With HSE06//r2SCAN+rVV10, we obtain for the removal of one surface atom as SiBr2(g) on Si(111) slab with Br surface coverage of 11.7 atoms per square nanometre, built from the bare (2×2) surface with adatoms and rest atoms (surface unit cell of 1.53 nm²) (remark: not checked against measurements; a rebuilt layer, which a real surface needn't reach; an upper bound; this coverage is unstable against its neighbours, or a lower structure was missed) an energy cost of removal at the easiest site found, with any ligands abstracted from the surface of 0.54 eV.
Calculations on the N-Si pair (N_{O}–Si_{Hf}) in zircon-type hafnium silicate (q = +1) with r²SCAN yield a net Bader charge of one oxygen atom located 2.8 Å from the center of the defect, for the higher-valued of 2 kinds of site there of -1.47 e, a Bader charge of one O atom 2.9 Å from the defect center of -1.49 e, a Bader charge of one Si atom 3.0 Å from the defect center of 3.19 e, a Bader charge of one Hf atom 3.0 Å from the defect center of 2.72 e, a Bader charge of one O atom 3.1 Å from the defect center of -1.56 e and a mean Bader charge per atom for 2 O atoms lying 3.3 Å from the defect center of -1.47 e.
With ωB97M-V/C-PCM//B3LYP-D4, we obtain for the aqueous-phase Si-H oxidation of Si(OH)3-H by H2O2 with HF (1 mol dm⁻³ preassociated etchant, 3 further water molecules treated explicitly, oxidation in more than one elementary step) (remark: this method missed its lab check) a Gibbs free energy barrier at 25 °C (largest rise from the reactants or any preceding minimum) of 118.8 kJ mol⁻¹ and a common logarithm of the transition-state theory (TST) rate per bond per second with 1 molar pre-associated etchant at 25 °C of -8.0.
With r2SCAN+rVV10//rev-vdW-DF2, we obtain for MoO2I2* → MoO2I* + I* on Mo(110) precovered with 10.7 CO/nm² (1.12 nm² surface supercell) (remark: the same calculation in rev-vdW-DF2 missed its lab check on clean surfaces' barriers; the layer rearranges into a higher form than its reference, and a lower one may exist; the barrier may be too high, as the path starts above the reactants' lowest state; the saddle has no imaginary mode on a rigid slab) an Ea from the adsorbed reactant of 1.45 eV.
With LAK on r2SCAN geometries, we obtain for a Ga atom (neighbours O at 1.85, 1.87, 1.90 and 1.95 Å; nearest metal Ga at 2.85 Å; 2.15 Å from the defect) at an O vacancy (charge +2; the missing O was bonded to 3 Ga; nearest metals Ga at 2.1 Å, Ga at 2.1 Å, Ga at 2.2 Å, Ga at 3.1 Å and Ga at 3.1 Å) in amorphous Ga2O3 (remark: such values missed their lab check; a learned potential made the glass) a nuclear quadrupole coupling constant C_Q of ⁷¹Ga of 24.9 MHz and a quadrupolar asymmetry of 0.25.
With optB88-vdW//rev-vdW-DF2, we obtain for SiH3Cl* dissociation to SiH3* and Cl* on the Co/Si-terminated CoSi(100) surface at a preadsorbed CO coverage of 3.4 nm⁻² (1.17 nm² surface supercell) (remark: the same calculation in rev-vdW-DF2 missed its lab check on clean surfaces' barriers; the barrier may be too high, as the path starts above the reactants' lowest state; the clean surface's value is doubtful) a transition-state energy relative to that on the clean surface, both referenced to the gas phase of 0.03 eV.
Calculations on a Cl atom (bonded to Hf; one of 2 alike) of intact adsorbed HfCl4 on monoclinic HfO2(001) after amination, with bridge-bonded NH2 at 3.8 nm⁻² and bridge-bonded OH at 3.8 nm⁻² (adsorbate coverage of 0.95 per nm²) with PBEsol ΔSCF on r2SCAN+rVV10 geometries (remark: not checked against measurements; the surface is metastable, as it has a lower form) yield a Cl 2p3/2 BE shift (reference: Cl attached to Hf in HfCl4 vapor) of -2.98 eV.
With r²SCAN, we obtain for an O atom (bonded to 4 Zn; 2.90 Å from the defect) at an O vacancy (charge +2; the missing O was bonded to 1 In, 1 Ga and 1 Zn; nearest metals Zn at 1.9 Å, In at 2.2 Å, Zn at 2.5 Å, Ga at 3.1 Å and Zn at 3.4 Å) in a-InGaZnO4 model prepared by cooling at 270 K/ps (remark: such values missed their lab check; a learned potential made the glass; includes a lasting rearrangement of the glass) a NQCC C_Q for ¹⁷O of 2.41 MHz and a quadrupolar asymmetry of 0.67.
Calculations on the band of the Si-O stretch of OH bonded to Si (3 modes per cell) at the reacting site after the step Si-O-H* + HfCl4 → Si-O-HfCl3* + HCl (earlier: SiCl4 binds at O-H and loses Cl as HCl, then H2O replaces the grafted group's Cl with OH, releasing HCl (three times)) on Q³ α-cristobalite SiO2(101) surface (4.9 SiOH nm⁻²) (1.6 nm² supercell) with rev-vdW-DF2 (remark: such values missed their lab check in r2SCAN+rVV10; the product may have lower forms) yield an intensity-weighted mean harmonic frequency of 886 cm-1.
With r²SCAN, we obtain for an O atom (bonded to 2 Ga and 1 Zn; 2.93 Å from the defect) at an O vacancy (charge +2; the missing O was bonded to 3 Ga; nearest metals Ga at 2.5 Å, Ga at 3.3 Å, Zn at 3.3 Å, Zn at 3.4 Å and Ga at 3.5 Å) in amorphous Ga-Zn oxide (Ga:Zn = 2:1) (remark: not checked against measurements; a learned potential made the glass; includes a lasting rearrangement of the glass; without the cell's charged background, about 0.2 eV higher per unit of positive charge; with the core hole its sign may differ) an O 1s XPS binding energy shift (initial-state approximation) referenced to the mean of all O sites in the defect-free film of -0.07 eV and an initial-state chemical shift of the O 1s XPS binding energy from the same atom's defect-free value of 0.20 eV.
Calculations on As-vacancy defect near the interface between HfO2 and GaAs(110) (7.1 Å into the GaAs from interface 1, the upper (110) face of GaAs against HfO2, at a site bonded to 4 Ga, Fermi level at the VBM of GaAs, against grey As) with HSE (remark: one site in one model; not checked against measurements) yield a formation energy (q = +3) of 3.16 eV, a formation energy (q = +2) of 3.24 eV, a formation energy (q = +1) of 2.91 eV, a formation energy (q = 0) of 3.66 eV and a formation energy (q = -1) of 4.19 eV.
With r2SCAN+rVV10, we obtain for substitutional Rh on the Al site in ordered Ga0.5Al0.5Sb (P-4m2, #115) (alloy with ordered site occupancies) a nearest-neighbour Rh–Sb distance, charge state +1 of 2.55 Å and a magnitude of the Rh displacement from its lattice site for defect charge +1 of 0.02 Å.
With r2SCAN+rVV10, we obtain for the etch step *PdF + *F → PdF2(g) (the Pd is an adatom, and takes F from the terrace) on Pd(111) with 1.0 F per nm² on its terrace (1.05 nm² cell) (remark: r2SCAN+rVV10's magnetism here may be an artefact; the saddle may be that of another motion) a Bader atomic charge of the reacting fluorine atom in the transition-state structure of -0.66 e.
Calculations on N2 adsorbed on Ir(111) precovered with 1.9 hfac per nm² (1.61 nm² cell, hfac: hexafluoroacetylacetonate) with optB88-vdW//rev-vdW-DF2 (remark: the same calculation in rev-vdW-DF2 missed its lab check on clean surfaces; the clean surface's cell may differ in width) yield a ΔE_ads relative to the clean surface (positive = weaker adsorption) of 0.13 eV.
With RPBE//rev-vdW-DF2, we obtain for the dissociation of adsorbed Ni(PF3)2 into adsorbed Ni(PF3) and PF3 on Ni/Si-terminated NiSi(010) (lattice parameters b < a < c) an Ea from the adsorbed reactant of 0.45 eV.
With r²SCAN, we obtain for an In atom (bonded to 5 O at 2.14 to 2.20 Å) in amorphous In-Ga-Zn oxide (In:Ga:Zn = 3:1:1) (defect-free, quenched sample 5) (remark: such values missed their lab check, which had only other elements; a learned potential made the glass) a quadrupole coupling constant C_Q of ¹¹⁵In of 205 MHz and a quadrupolar asymmetry of 0.22.